DFT results

Crystal	Symmetry	System	Theory	Remark	Result
MgCdZn₂S₄	R3m, no. 160	-	LDA	-	lowest Γ-point phonon frequency excluding acoustic modes (imaginary reported as negative) 38.97 cm-1
Ti₂PtPdGa₂	P6̄m2, no. 187	at 12 GPa	PBEsol	-	DOS within ~0.2 eV of EF 0.571 states/eV per atom
BaRhAs2	R-3m	-	r²SCAN	-	volume 22.8 Å³ per atom
PtCu₂	Cmcm, no. 63	-	r²SCAN	-	ρ_calc 13.87 g cm⁻³; average nearest-neighbour interatomic distance 2.571 Å; unit-cell edge length a 3.679 Å; length of lattice vector b 11.08 Å; c lattice constant 3.786 Å; avg. NN distance at the Cu site (12 neighbors) 2.624 Å
W₂TiMoSi₄	Pm, no. 6	-	MACE-MPA-0 (machine-learned potential)	-	enthalpy of formation -0.26 eV per atom
MgHgSn₂P₄	I4̄, no. 82	-1.6% uniaxial strain along [001]	PBEsol	-	lowest Γ-point phonon frequency excluding acoustic modes (imaginary reported as negative) 49.58 cm-1
NaLuPoTe	P3m1, no. 156	3 + 3 superlattice	r2SCAN+D3(BJ)-ATM+SOC	-	volume 31.1 Å³ per atom
Ba₃Hf₂TiO₉	P3̄m1, no. 164	-	HISS	-	calculated smallest direct gap 5.182 eV
In₂Ga₂P₃As	P4̄m2, no. 115	-	PBEsol	-	lowest Γ-point phonon frequency excluding acoustic modes (imaginary reported as negative) 47.58 cm-1
YAgSSe	P2₁, no. 4	-	HSE06	-	calculated bandgap energy 1.94 eV
TaCoIr₂	I4̄m2, no. 119	-	HSE12s	-	calculated bandgap energy 0.00 eV
Ta₄AuSiC₂	P6̄m2, no. 187	-	PET-MAD-S 1.6 (machine-learned potential)	without LO-TO splitting	highest-frequency Γ mode without LO–TO splitting 612 cm-1
AgScS₂	I4̄2d, no. 122	-	WC	-	enthalpy of formation -1.21 eV per atom
InGaPAs	R3m, no. 160	-3% biaxial strain in the (0001) plane	HSE06	-	lowest Γ-point phonon frequency excluding acoustic modes (imaginary reported as negative) 43.83 cm-1
MnCo₃Ga₄	P4/mmm, no. 123	+2% uniaxial strain along [001]	PBEsol	-	net magnetic moment μ 0.31 μ_B/atom
TaSi₃Ge₄	Pm, no. 6	-	LAK	doubtful: it includes the strain energy of another functional's geometry	enthalpy of formation 0.39 eV per atom
TiRuRh₂	P4/mmm, no. 123	-	MACE-MPA-0 (machine-learned potential)	-	volume 14.4 Å³ per atom
Ge₃HfO₈	Cmmm, no. 65	-	SCAN	-	calculated bandgap energy 2.51 eV
SrN₆	Fddd, no. 70	at 2.5 GPa	HSE06	-	calculated smallest direct gap 5.092 eV
CaCuPtSi2	I-4m2	-	MACE-MPA-0 (machine-learned potential)	-	elastic constant C44 54.68 GPa; Poisson's ratio νH in the Hill approximation 0.316; vL (polycrystal) 4.797 km s⁻¹; polycrystalline shear wave velocity 2.490 km s⁻¹; Debye temperature (elastic) 322.6 K
ZrAuIn	P-6m2	-	PBEsol	-	compression modulus 127 GPa
Ag₃HfF₇	Cm, no. 8	-	PBEsol	without LO-TO splitting	highest-frequency Γ mode without LO–TO splitting 546 cm-1
Ga₃NP₂	I4̄m2, no. 119	-	revPBE0	-	calculated bandgap energy 1.81 eV
Zn₆Se₅O	Pm, no. 6	on the lattice of Zn6S5O	PBEsol	-	lowest Γ-point phonon frequency excluding acoustic modes (imaginary reported as negative) 10.06 cm-1
MgCdHgCuO₄	Cm, no. 8	-	r²SCAN	-	volume 13.4 Å³ per atom
LaZnGa₃	I4̄m2, no. 119	-	BEEF-vdW	-	enthalpy of formation -0.50 eV per atom
La₅AgS₈	F4̄3m, no. 216	-	PET-MAD-S 1.6 (machine-learned potential)	-	compression modulus 48 GPa
Li₂AlInSe₄	I4̄, no. 82	-	LDA	-	calculated bandgap energy 2.18 eV
Na₄ZnAs₂	R3̄m, no. 166	-1.6% biaxial strain in the (0001) plane	HSE06	-	calculated bandgap energy 1.18 eV
SrSnHgO2Br2	Cm	-	HSE06	-	calculated smallest direct gap 3.298 eV
ScZr₂ZnCu₂Al₃	Amm2, no. 38	-	r²SCAN	-	calculated bandgap energy 0.00 eV
Cd₄Zn₂Se₃STe₂	C2, no. 5	-	PBEsol	-	mh* (harmonic average over directions) 0.159 m_0; G_VRH 17.29 GPa; Hill Young's modulus EH 46.76 GPa; maximum phonon frequency at Γ (simulation cell) 262.4 cm-1; mixing enthalpy with respect to I4̄m2 Cd₂ZnS₂Te and I4̄m2 Cd₂ZnSe₂Te 1.383 meV per atom; Poisson's ratio νH in the Hill approximation 0.352